Computed values

crystal, space group, case, functional, remark, formation energy [eV]
MnFe3, "P4/mmm, no. 123", "neutral H_i, under +1% of biaxial strain in the (001) plane, 32-atom cell, Mn-rich", PET-OMat-S (machine-learned potential), -, 0.12
Mg6HgSn, "P4/mmm, no. 123", "neutral V_Sn, 32-atom cell, from the pure elements", DFT (PBE), doubtful, 1.46
ordered Cs0.5Rb0.5GeBr3, "Pm, no. 6", "neutral Ge_i, 30-atom cell, from the pure elements", r²SCAN+rVV10, doubtful: it includes the strain energy of another functional's geometry, 1.76
LaTi3Si4, "Pm, no. 6", "neutral V_Si (site 3 of 4), 32-atom cell, from the pure elements", DFT (LDA), -, 3.19